DFT results

Q: What does r²SCAN give for GdTmIn [P6₃/mmc]?
A: The net moment is 2.99 μB per atom.

Task: estimate the PBEsol result for BC8 Si (biaxial ε∥ = +1.5%, (110) plane).
Answer: energy relative to the unstrained cell 4.946 meV/atom and mean in-plane stress, positive in tension 2.934 GPa

Q: What does LDA give for ordered ZnSe₀.₅Te₀.₅ [I4̄2d]?
A: The energy of formation is -0.54 eV per atom.

Q: What does r²SCAN give for ordered Mg₀.₄Zn₀.₆O [I4̄m2]?
A: The energy of formation is -2.15 eV per atom.